DFT results

Within SevenNet-l3i5 (machine-learned potential), ScFeSiSe (C2/m, monoclinic) (superlattice period 2 + 2) is found to have a shear modulus (Hill average) of 36.08 GPa, a Young's modulus (Hill average) of 95.85 GPa, a Poisson's ratio (Hill average) of 0.328, a longitudinal speed of sound in a polycrystal of 5.195 km/s, a transverse speed of sound in a polycrystal of 2.627 km/s and an elastic Debye temperature of 344.4 K.
TaPdPtNi (P4/nmm, tetragonal) (superlattice period 1 + 1) was studied in EAM (force field) (remark: doubtful: it relaxed to a cell whose proportions differ from the given one's by over 8%), where its shear modulus (Hill average) equals 41.30 GPa, its Young's modulus (Hill average) equals 116.2 GPa and its Poisson's ratio (Hill average) equals 0.407.